hydrogen interstitial close to the amorphous Al2O3/amorphous SiO2 interface, d = 1.5 Å from interface 2 into a-SiO2, bonding: 1 O (q = +1), 1 Al (q = -1)
functional: DFT-r2SCAN
remark: one site in one model; a metastable level in HSE06; its depth differs with its charge; the same calculation in HSE06 missed its lab check
E(0/-1) − EV, with EV of amorphous Al2O3: 1.03 eV